First-principles data

compound	symmetry	system	experiment	method	remark	formation energy [eV atom⁻¹]
NaAg$_2$BiS$_4$	I$\bar{4}$2m	-	-	SevenNet-l3i5 (machine-learned potential)	-	-0.24
spinel cadmium orthostannate	-	-	-	DFT (PBE)	-	-1.22
GaB$_4$P$_5$	Cm	-	-	DFT (PBEsol)	-	-0.31
ZnGeO$_2$	P4/nmm	-	-	r2SCAN meta-GGA	doubtful: it includes the strain energy of another functional's geometry	-1.09
Li$_2$AuAgZn$_2$	P$\bar{6}$m2	-	-	DFT (PBEsol)	doubtful: it includes the strain energy of another functional's geometry	-0.27
K$_3$TaNb$_2$O$_9$	P4mm	-	-	DFT-LDA	doubtful: it includes the strain energy of another functional's geometry	-3.00
GdYBi$_2$	R$\bar{3}$m	-	-	PET-OMat-S (machine-learned potential)	-	-0.89
SrPtGe$_3$	I4mm	-	-	PET-OMat-S (machine-learned potential)	-	-0.63
Ni$_3$Ag	Cmmm	-	-	DFT (PBE)	doubtful: it includes the strain energy of another functional's geometry	0.27
AuZn$_3$SbO$_6$	R$\bar{3}$c	-	-	PW91	doubtful: it includes the strain energy of another functional's geometry	-0.97
Au2PbSnS5	P3m1	-	-	DFT-LDA	-	-0.24
CrNi$_2$P$_2$O$_8$	P2$_1$/c	-	-	PBE+U	-	-2.25
Fe$_2$CoMn	P4/mmm	-	-	MACE-MPA-0 (machine-learned potential)	-	0.05
BaSrCuO$_3$	C2/m	ordering with C2/m symmetry, 56% of pairs unlike	-	DFT (PBE)	-	-2.01
W$_3$MoGeSi$_7$	Imm2	-	-	DFT (PBEsol)	-	-0.42
SnSb$_2$S$_2$Te$_2$	R3m	-	-	rev-vdW-DF2	-	-0.28
CrFeB	Fmmm	-	-	PET-OMat-S (machine-learned potential)	-	-0.32
trirutile magnesium tantalate	-	-	-	DFT (PBEsol)	-	-2.96
LuYOsAg	F-43m	-	-	DFT (PBEsol)	doubtful	-0.31
WMo$_3$S$_4$Se$_4$	Pm	-	-	vdW-DF-cx	doubtful: it includes the strain energy of another functional's geometry	-0.89
cubic germanium monosulfide	Fm$\bar{3}$m	-	GeS (Pnma): formation enthalpy = -17 kcal/mol (298 K)	rev-vdW-DF2	-	-0.35
TiMo	Pm$\bar{3}$m	-	-	WC	doubtful: it includes the strain energy of another functional's geometry	-0.04
TiMo$_2$N$_3$	P$\bar{6}$m2	-	-	BLYP	doubtful: it includes the strain energy of another functional's geometry	-0.90
GeCO$_4$	P2$_1$	-	-	PBE+D3	-	-1.16